Calculated properties

OH-terminated α-cristobalite SiO2(101) bearing 4.9 single Si–OH groups per square nanometer, O atom (in CH3Cl2HfO; bonded to C and Hf; accepting an H bond from O) of the adsorbed product of the step O-HfCl3* + MeOH → O-HfCl2(OMe)* + HCl (earlier: HfCl4 binds at O-H and loses Cl as HCl), coverage 0.61 per nm²
functional: r2SCAN on r2SCAN+rVV10 geometries
remark: the product may have lower forms
Bader charge of O (ground state): -1.20 e
Bader charge of O (with the core hole, counting its charge): -0.70 e
adsorbate's gain of Bader electrons with the core hole (which overstates the charge transfer): 0.15

monoclinic HfO2 (space group P21/c), Zr on Hf's site next to interstitial H, charge +1
functional: r2SCAN meta-GGA
Bader charge of O (one atom 1.2 Å from the defect's centre): -1.34 e
Bader charge of O (one atom 1.8 Å from the defect's centre): -1.36 e
Bader charge of O (mean over 2 atoms 2.1 Å from the defect's centre): -1.33 e
Bader charge of O (one atom 2.6 Å from the defect's centre): -1.31 e
Bader charge of Hf (one atom 2.7 Å from the defect's centre): 2.64 e
Bader charge of O (one atom 2.7 Å from the defect's centre): -1.30 e

α-aluminium oxide, Pd at the Al position, charge -3, atom: O with 3 Al at 1.76 to 1.82 Å and 1 Pd at 2.10 Å, 2.1 Å from the defect
functional: r2SCAN meta-GGA
Bader charge of O (ground state): -1.61 e
change in the Bader charge of O (from the perfect crystal): 0.06 e